Crystal	Method	Remark	Shortest distance to an Pd atom at the most stable adsorption site [Å]	Δz from the clean surface's topmost atom, at the most stable binding site [Å]	Bader charge at the most stable site [e]	Hirshfeld spin moment (absolute value) of the adsorbed atom at its global-minimum adsorption site [μ_B]
one W atom adsorbed on two Pd monolayers grown pseudomorphically on Cu(100)	r2SCAN+rVV10	a lower site may have been missed; the adatom is metastable, as it's lower once it enters or rearranges the surface; the adatom is partly embedded, or the surface buckles under it; the added element's arrangement is assumed	2.36	1.78	0.94	0.86
Sb/Pd(100) (single adatom)	DFT-PBEsol	-	2.56	1.66	0.59	0.00